Q: What does PBE give for LuNbO4 (lutetium niobium oxide) (P2/c)?
A: The average distance from Nb to its 6 nearest neighbors is 2.040 Å.

Q: What does PBEsol give for Ti2NbHfPb4O12 (Amm2)?
A: The average distance from Nb to its 6 nearest neighbors is 2.004 Å.

Q: What does PBEsol give for ordered ScTa0.5Nb0.5O4 (Immm)?
A: The average distance from Nb to its 6 nearest neighbors is 1.994 Å.

Q: What does PBE+D3(BJ) give for NbWMo2S8 (niobium tungsten molybdenum sulfide) (Pmm2)?
A: The average distance from Nb to its 6 nearest neighbors is 2.437 Å.

Q: What does PBEsol give for ordered LiTa0.5Nb0.5O3 (C2)?
A: The average distance from Nb to its 6 nearest neighbors is 1.986 Å and the average distance from Ta to its 6 nearest neighbors is 1.989 Å.

Q: What does r2SCAN give for Ta2WNbMo2C3N3 (Cm)?
A: The average distance from Nb to its 6 nearest neighbors is 2.207 Å and the average distance from Mo to its 6 nearest neighbors is 2.181 Å.

Task: estimate the PBE result for ordered Ta0.5Nb0.5N (Pc).
Answer: average distance from Nb to its 6 nearest neighbors 2.241 Å and average distance from Ta to its 6 nearest neighbors 2.237 Å

Task: estimate the PBEsol result for SrHfNb2O8 (strontium hafnium niobium oxide) (Cm).
Answer: average distance from Nb to its 6 nearest neighbors 1.994 Å

Task: estimate the PBEsol result for Ti2NbVO8 (titanium niobium vanadium oxide) (P1).
Answer: average distance from Nb to its 6 nearest neighbors 1.984 Å

Q: What does PBE+D3(BJ) give for ordered NbS0.75Se0.5Te0.75 (Pm)?
A: The average distance from Nb to its 6 nearest neighbors is 2.623 Å.

Q: What does PBE give for ordered Ta0.75Nb0.25As0.75P0.25 (C2)?
A: The average distance from Nb to its 6 nearest neighbors is 2.615 Å and the average distance from Ta to its 6 nearest neighbors is 2.608 Å.

Task: estimate the PBEsol result for Sr4Hf3NbO12 (strontium hafnium niobium oxide) (P-1).
Answer: average distance from Nb to its 6 nearest neighbors 2.027 Å

Task: estimate the PBEsol result for NbZrHf4C2N4 (Amm2).
Answer: average distance from Nb to its 6 nearest neighbors 2.261 Å

Task: estimate the PBEsol result for HfNbV2O8 (hafnium niobium vanadium oxide) (Pmmm).
Answer: average distance from Nb to its 6 nearest neighbors 2.000 Å

Q: What does r2SCAN give for WNbTaHf2C5 (Cm)?
A: The average distance from Nb to its 6 nearest neighbors is 2.258 Å and the average distance from W to its 6 nearest neighbors is 2.226 Å.

Q: What does PBEsol give for TaNb2C3 (tantalum niobium carbide) (Immm)?
A: The average distance from Nb to its 6 nearest neighbors is 2.228 Å.

Q: What does PBE give for SrTa2NbC6 (strontium tantalum niobium carbide) (Cm)?
A: The average distance from Nb to its 6 nearest neighbors is 2.262 Å and the average distance from Ta to its 6 nearest neighbors is 2.232 Å.